Simulation summary

Task: estimate the HISS result for interstitial F in monoclinic HfO2 [P21/c] (net spin 2 μB at charge +1 and 1 μB at charge 0, in a metastable form at charge +1) (remark: the same atoms are lower as another defect; the host also self-traps holes; such values missed their lab check).
Answer: vertical photoionization energy for hole emission from charge state +1 2.26 eV